Computed values

| compound | symmetry | case | functional | remark | E_f [eV] |
|---|---|---|---|---|---|
| MgSc2Pd4Sn | R-3m, No. 166 | neutral Sc-on-Pd antisite (next to 3 Mg, 6 Pd, 4 Sc and 1 Sn), 32-atom simulation cell, with respect to the elemental phases | DFT (PBEsol) | - | 1.8 |
| Zr2Sn3Se10 | C2/m | neutral Sn vacancy (site 2 of 2), 30-atom cell, from the pure elements | MACE-MPA-0+D3(BJ) (machine-learned potential) | doubtful: the cell, or its vacuum, may be too small for this result | 2.7 |
| BaRh2Zn2 | I4/mmm, No. 139 | neutral Ba monovacancy, 25-atom simulation cell, with respect to the elemental phases | HSE06 hybrid DFT | doubtful: it includes the strain energy of another functional's geometry | 3.2 |
| CoPt2Al4 | R-3m, No. 166 | neutral Pt monovacancy, 28-atom simulation cell, with respect to the elemental phases | rVV10 | doubtful: it includes the strain energy of another functional's geometry | 3.0 |
| Y6ScGaN8 | R-3m, No. 166 | neutral Y monovacancy (site 2 of 3), 48-atom simulation cell, with respect to the elemental phases | PET-OMat-S (machine-learned potential) | - | 8.2 |
| TiSn3NbS10 | P3m1, No. 156 | neutral S monovacancy (site 1 of 10), 45-atom simulation cell, with respect to the elemental phases | rVV10 | - | 1.4 |
| YSc2AlN4 | R-3m, No. 166 | neutral Al-on-Y antisite, 32-atom simulation cell, with respect to the elemental phases | MACE-MPA-0 (machine-learned potential) | - | 1.5 |
| Cs4TlBi3 | Pmm2, No. 25 | neutral Tl monovacancy, 32-atom simulation cell, with respect to the elemental phases | PET-OMat-S (machine-learned potential) | - | 0.6 |
| Y4SiSe3 | I4/mmm, No. 139 | neutral Si-on-Se antisite (site 2 of 2), 32-atom simulation cell, with respect to the elemental phases | AM05 | doubtful: it includes the strain energy of another functional's geometry | 1.9 |
| Ge4HfSnO8 | P2/m, No. 10 | neutral Ge monovacancy (site 1 of 2), 42-atom simulation cell, with respect to the elemental phases | DFT (PBEsol) | - | 1.9 |
| La4Pt3Au | Pmm2, No. 25 | neutral Au-on-Pt antisite (site 3 of 3), 32-atom simulation cell, with respect to the elemental phases | r²SCAN+SOC | doubtful: it includes the strain energy of another functional's geometry | 0.5 |
| KBPO4F | Cc | neutral F vacancy, 48-atom cell, from the pure elements | PBEsol+D3(BJ) | doubtful: it includes the strain energy of another functional's geometry | 6.6 |
| MgHfO3 | R-3, No. 148 | neutral Mg monovacancy, 70-atom simulation cell, with respect to the elemental phases | DFT (PBEsol) | - | 9.3 |
| Ga6As5Sb | P3m1, No. 156 | neutral Ga monovacancy (site 6 of 6), 36-atom simulation cell, with respect to the elemental phases | DFT (PBEsol) | doubtful | 3.0 |
| CaAsN | P21/m | neutral N vacancy, 48-atom cell, from the pure elements | PET-OMat-S (machine-learned potential) | - | 0.4 |
| Ca2RhPt3Si4 | P-4m2, No. 115 | neutral Si monovacancy (site 1 of 3), 40-atom simulation cell, with respect to the elemental phases | r²SCAN+SOC | doubtful: it includes the strain energy of another functional's geometry | 1.3 |